We ran rev-vdW-DF2 on the band of the symmetric P-H stretch of PH2 bonded to Ge (one mode per cell) at the reacting site after the step PH3(g) → PH2* + H* (at two bonded surface atoms (bare Ge and bare Ge)) on otherwise H-passivated (110) surface of Ge (1.4 nm² cell) (remark: not checked against measurements; the product may have lower forms) and found that its IR intensity per cell with the field normal to the surface is 0.0 km/mol.
When P substituting for Al at the coincidence interface of NiAl(110) with Si-terminated 3C-SiC(111) (one solute atom per 1.16 nm², matched at 10:14 surface cells, rotated by 10.9°, SiC strained by 1.4% and -0.6%) is calculated with DFT-PBEsol (remark: the same calculation in r2SCAN missed its lab check; an idealized interface, with no sites tried inside the SiC; includes a transfer of charge that parted faces wouldn't have), the ΔW_sep per solute atom (Rice-Wang), solute on the SiC fracture surface, negative for embrittlement is 0.49 eV.
We ran RPBE + dilute-defect thermodynamics on Al on Pd's site in PdAl [P213] (remark: not checked against measurements) and found that its apparent defect formation energy at 300 °C, stoichiometric composition is 1.43 eV, its E_f^eff (300 °C, 0.2 at.% excess Al) is 0.00 eV and its E_f^eff (300 °C, 0.2 at.% excess Pd) is 2.87 eV.
When the ligand transfer F* + CCl4 → Cl* + CFCl3, which hands Cl to a top Ga atom (originally bonded to 3 F and 2 O) on fluorinated β-Ga2O3(010), with 11.6 F per nm² (1.37 nm² cell) is calculated with ωB97M-V//r2SCAN+rVV10 (remark: not checked against measurements; includes a rearrangement after desorption; the ligand ends on another atom; the surface is metastable, as it has a lower form), the product desorption energy is -0.04 eV.